DFT results

formula & symmetry & functional & computed lowest direct energy gap with spin–orbit effects [eV] \\
\hline
Ag$_3$TaF$_8$ & C222, No. 21 & r2SCAN+rVV10 & 1.90 \\